Simulation summary

formula  space group  theory  result
SrRuCuGe2  I-4m2  r²SCAN  imaginary dielectric function ε_2 (interband only) at 3 eV 11; imaginary dielectric function ε_2 (interband only) at 5 eV 6.6
orthorhombic EuAgTiO4  Pbcm  r²SCAN  imaginary dielectric function ε_2 (interband only) at 3 eV 1.0; imaginary dielectric function ε_2 (interband only) at 5 eV 4.9
monoclinic NbP2  C2/m  r²SCAN  imaginary dielectric function ε_2 (interband only) at 3 eV 17; imaginary dielectric function ε_2 (interband only) at 5 eV 19
tetragonal ScPd5Si  P4/mmm  r²SCAN  imaginary dielectric function ε_2 (interband only) at 0.5 eV 0.54; imaginary dielectric function ε_2 (interband only) at 0.75 eV 3.2; imaginary dielectric function ε_2 (interband only) at 1 eV 19; imaginary dielectric function ε_2 (interband only) at 1.25 eV 25; imaginary dielectric function ε_2 (interband only) at 1.5 eV 26; imaginary dielectric function ε_2 (interband only) at 2 eV 32